First-principles data

La4Zn3Sn (R-3m, No. 166) by r2SCAN meta-GGA → calculated band gap Eg 0.0 eV
Li2AgBi (F-43m) by HSE06 hybrid DFT → calculated band gap Eg 0.0 eV